## gaseous SiMeBr2, name: dibromo(methyl)silicon
ωB97X-D3(BJ) results
Si–C distance: 1.866 angstrom
center–ligand internuclear distance R(Si–Br): 2.216 angstrom
Br–Si–Br valence angle: 109 °
bromine–silicon–carbon angle: 109 °

## second transition state in the aqueous oxidation of the Si-C bond of Si(OH)3-CH2SiH3 (a cluster model of SiC or SiCO) by peracetic acid, 3 further explicit waters, etchant at 1 mol/L, multistep oxidation; at this point: C-O forms, Si-C breaks, O-O breaks and 3 H transfers
B3LYP-D4/C-PCM results
Si–C distance to the leaving group: 2.076 angstrom
modulus of the imaginary frequency ωi: 510 cm⁻¹

## gaseous Si(vinyl)3⁺, singlet, cation of: trivinylsilicon
ωB97X-D3(BJ) results
center–ligand internuclear distance R(Si–C): 1.807 angstrom
C–Si–C valence angle: 120 °

## gaseous Si(tBu)Cl2, name: (tert-butyl)dichlorosilicon
ωB97X-D3(BJ) results
center–ligand internuclear distance R(Si–C): 1.900 angstrom
center–ligand internuclear distance R(Si–Cl): 2.060 angstrom
carbon–silicon–chlorine angle: 110 °
Cl–Si–Cl valence angle: 108 °

## first transition state in the aqueous cleavage of the Si-C bond of SiF3-CH3 (a cluster model of a low-k organosilicate) by two HF, 3 further explicit waters, etchant at 1 mol/L, its parts already together, associative path; at this point: Si-F forms and H transfer
B3LYP-D4/C-PCM results
Si–C distance to the leaving group: 1.834 angstrom
modulus of the imaginary frequency ωi: 137 cm⁻¹
Si···F distance for the bond being formed: 2.303 angstrom
entering group–reaction centre–leaving group angle: 83 °

## gas-phase ligand exchange SiH(N(CH3)2)3 + Al(CH3)3 → Si(CH3)(N(CH3)2)3 + AlH(CH3)2
ωB97X-D3(BJ) results
newly formed Si–C bond distance in product 1: 1.87 angstrom
Si–C Mayer bond order in the first product (new bond): 1.18
Hirshfeld charge of Si in the first product: 0.45 e
newly formed Al–H bond distance in product 2: 1.59 angstrom
MBO(Al–H) for the new bond in the second product: 0.94
Hirshfeld charge of the aluminum atom in the second product: 0.55 e

## second transition state in the aqueous cleavage of the Si-C bond of Si(OSiH3)(OH)2-CH3 (a cluster model of a low-k organosilicate) by HF2⁻, 3 further explicit waters, etchant at 1 mol/L, associative path; at this point: Si-C breaks and H transfer
B3LYP-D4/C-PCM results
Si–C distance to the leaving group: 2.071 angstrom
modulus of the imaginary frequency ωi: 1033 cm⁻¹

## transition state of the gas-phase reaction RuCp2 + SiF(OSiH3)3 → RuCpF + Si(OSiH3)3(cyclo[CHCHCHCHCH]), singlet path, step 1 of 2; second reactant: a molecular model of a fluoride; surface modeled: silica
ωB97X-D3(BJ) results
separation of the silicon and carbon atoms between which the reaction forms a bond: 2.02 angstrom
bond order (Mayer) of the Si–C bond formed on going from reactants to products: 0.75